| compound | symmetry | system | method | average volume per atom [Å3/atom] |
|---|---|---|---|---|
| Al1 Ga1 Te3 | No. 36 | - | r2SCAN+D3(BJ) | 29.3 |
| P2 V1 | No. 12 | uniaxial [001] strain of +1.6% | DFT-LDA | 13.2 |